{"compound": "V₂PdSi₂", "space_group": "P4/mbm", "system": "-2.25% biaxial strain in (001), no Poisson relaxation", "method": "PBEsol", "average DOS within approximately ±0.2 eV of the Fermi level [states/eV per atom]": 0.793, "ΔE vs. the undeformed cell [meV per atom]": 21.44, "average in-plane stress (tensile positive) [GPa]": -11.93}
{"compound": "AuSe₂Br₆", "space_group": "P-1", "system": "P = 4 GPa", "method": "r²SCAN+D4", "average DOS within approximately ±0.2 eV of the Fermi level [states/eV per atom]": 0.302}
{"compound": "As₂Ga₂S₃Te₃", "space_group": "R3m", "system": "+1% (0001) biaxial strain", "method": "HSE06", "remark": "doubtful: the average over energy may be far from the value at the Fermi level itself, and can even change the other way", "average DOS within approximately ±0.2 eV of the Fermi level [states/eV per atom]": 0.057}
{"compound": "TaRu2P2", "space_group": "P-3m1", "method": "optPBE-vdW", "average DOS within approximately ±0.2 eV of the Fermi level [states/eV per atom]": 0.748}
{"compound": "Ni₈N", "space_group": "Fm-3m", "system": "under uniaxial strain of +1.5% in the [001] direction, other dimensions fixed", "method": "LDA", "average DOS within approximately ±0.2 eV of the Fermi level [states/eV per atom]": 1.444, "spin polarisation near the Fermi level [%]": -38.23, "largest single-site spin moment (m_max) [μ_B]": 0.584}
{"compound": "TaMo₂", "space_group": "Fd-3m", "system": "lattice fixed to that of TaCr₂", "method": "rMS-RPBEl", "average DOS within approximately ±0.2 eV of the Fermi level [states/eV per atom]": 1.145}
{"compound": "Ru₃Ge", "space_group": "Fm-3m", "method": "LDA (VWN)", "average DOS within approximately ±0.2 eV of the Fermi level [states/eV per atom]": 1.593, "average Fermi velocity [10⁵ m/s]": 2.068, "spin polarisation near the Fermi level [%]": 7.16, "largest single-site spin moment (m_max) [μ_B]": 0.602}
{"compound": "Pb₂RuTaO₆", "space_group": "P4/mmm", "system": "P = 10 GPa", "method": "PBEsol", "average DOS within approximately ±0.2 eV of the Fermi level [states/eV per atom]": 0.327, "spin polarisation near the Fermi level [%]": -27.63, "largest single-site spin moment (m_max) [μ_B]": 0.466}
{"compound": "Hf₃Zr₂N₄", "space_group": "C2/m", "system": "-1.2% (001) biaxial strain", "method": "PBEsol", "average DOS within approximately ±0.2 eV of the Fermi level [states/eV per atom]": 0.340, "ΔE vs. the undeformed cell [meV per atom]": 5.452, "average in-plane stress (tensile positive) [GPa]": -5.777}
{"compound": "Ba2Zn2Ge", "space_group": "C2/c", "system": "on the lattice of Ba2Zn2Sn", "method": "r2SCAN", "remark": "doubtful", "average DOS within approximately ±0.2 eV of the Fermi level [states/eV per atom]": 0.620}
{"compound": "Mg₂Y₃Sn", "space_group": "P-3m1", "system": "+1.2% (0001) biaxial strain", "method": "MGGAC", "average DOS within approximately ±0.2 eV of the Fermi level [states/eV per atom]": 0.483}
{"compound": "TaIr₃Al₂", "space_group": "P4/mmm", "system": "P = 10 GPa", "method": "HSE06", "average DOS within approximately ±0.2 eV of the Fermi level [states/eV per atom]": 0.215}
{"compound": "Cr₃IrN", "space_group": "Pm-3m", "method": "AM05", "average DOS within approximately ±0.2 eV of the Fermi level [states/eV per atom]": 1.309, "largest single-site spin moment (m_max) [μ_B]": 0.000}
{"compound": "Fe₄Ir", "space_group": "I4/m", "system": "+2.4% (100) biaxial strain", "method": "PBEsol", "average DOS within approximately ±0.2 eV of the Fermi level [states/eV per atom]": 0.925, "spin polarisation near the Fermi level [%]": 7.51, "largest single-site spin moment (m_max) [μ_B]": 2.498, "average in-plane stress (tensile positive) [GPa]": 6.995}
{"compound": "Nb4CrOsB4", "space_group": "P4/m", "method": "LDA", "average DOS within approximately ±0.2 eV of the Fermi level [states/eV per atom]": 0.483}
{"compound": "Zr₂In₂C", "space_group": "R-3m", "method": "HSE06", "average DOS within approximately ±0.2 eV of the Fermi level [states/eV per atom]": 0.343}
{"compound": "MoRu₂Ni", "space_group": "P4/mmm", "method": "HSE06", "average DOS within approximately ±0.2 eV of the Fermi level [states/eV per atom]": 0.379, "average Fermi velocity [10⁵ m/s]": 7.463}
{"compound": "NiAuSn₆", "space_group": "R-3", "method": "PBEsol+SOC", "average DOS within approximately ±0.2 eV of the Fermi level [states/eV per atom]": 0.439}
{"compound": "Ti₃MoSi₄", "space_group": "Pm", "system": "-3% (001) biaxial strain", "method": "r2SCAN", "average DOS within approximately ±0.2 eV of the Fermi level [states/eV per atom]": 0.529, "ΔE vs. the undeformed cell [meV per atom]": 27.34, "average in-plane stress (tensile positive) [GPa]": -9.768}
{"compound": "niobium (Nb)", "system": "+1.6% (110) biaxial strain", "method": "r²SCAN+rVV10", "average DOS within approximately ±0.2 eV of the Fermi level [states/eV per atom]": 1.477, "average Fermi velocity [10⁵ m/s]": 5.691, "ΔE vs. the undeformed cell [meV per atom]": 4.251, "average in-plane stress (tensile positive) [GPa]": 1.618}
{"compound": "arsenic pentaselenide (As₂Se₅)", "space_group": "C2/m", "method": "BEEF-vdW", "average DOS within approximately ±0.2 eV of the Fermi level [states/eV per atom]": 0.058}
{"compound": "AgCu₄PtSn₂", "space_group": "Pmm2", "method": "r2SCAN", "average DOS within approximately ±0.2 eV of the Fermi level [states/eV per atom]": 0.293}
{"compound": "FeCoSi", "space_group": "P6₃/mmc", "method": "r2SCAN", "average DOS within approximately ±0.2 eV of the Fermi level [states/eV per atom]": 0.678, "spin polarisation near the Fermi level [%]": -45.62, "largest single-site spin moment (m_max) [μ_B]": 2.660}
{"compound": "molybdenum diphosphide (MoP₂)", "space_group": "C2/m", "system": "+2.4% [001] uniaxial strain", "method": "r²SCAN+SOC", "average DOS within approximately ±0.2 eV of the Fermi level [states/eV per atom]": 0.201, "ΔE vs. the undeformed cell [meV per atom]": 8.191, "σ (uniaxial, tension positive) [GPa]": 7.620}
{"compound": "CaCuSb₂", "space_group": "P4/nmm", "method": "LAK", "average DOS within approximately ±0.2 eV of the Fermi level [states/eV per atom]": 0.421}
{"compound": "RuNi₃", "space_group": "Pm-3m", "method": "r2SCAN", "average DOS within approximately ±0.2 eV of the Fermi level [states/eV per atom]": 1.691, "polycrystalline shear modulus in the Voigt-Reuss-Hill approximation [GPa]": 102.0, "Hill-averaged Young's modulus [GPa]": 269.7, "C11 [GPa]": 333.1, "C12 [GPa]": 212.6, "C44 [GPa]": 145.1}
{"compound": "NbMoCr₃C₂", "space_group": "Cm", "system": "-1% [001] uniaxial strain", "method": "PBEsol", "remark": "doubtful: the average over energy may be far from the value at the Fermi level itself, and can even change the other way", "average DOS within approximately ±0.2 eV of the Fermi level [states/eV per atom]": 0.637}
{"compound": "SrCo₄P₃", "space_group": "P4/mmm", "method": "HSEsol", "average DOS within approximately ±0.2 eV of the Fermi level [states/eV per atom]": 0.249}
{"compound": "ZrPt₇", "space_group": "Fm-3m", "method": "MVS", "average DOS within approximately ±0.2 eV of the Fermi level [states/eV per atom]": 0.873}
{"compound": "ZrMo₃", "space_group": "Fm-3m", "system": "lattice fixed to that of TiMo₃", "method": "LDA (VWN)+SOC", "average DOS within approximately ±0.2 eV of the Fermi level [states/eV per atom]": 0.735, "average Fermi velocity [10⁵ m/s]": 6.572}
{"compound": "Ir₇Al", "space_group": "Fm-3m", "method": "PBEsol", "average DOS within approximately ±0.2 eV of the Fermi level [states/eV per atom]": 0.763}
{"compound": "HfZrZn₂Ga₄", "space_group": "I4/mmm", "system": "+0.5% (110) biaxial strain", "method": "r2SCAN", "average DOS within approximately ±0.2 eV of the Fermi level [states/eV per atom]": 0.241, "ΔE vs. the undeformed cell [meV per atom]": 0.563, "average in-plane stress (tensile positive) [GPa]": 1.217}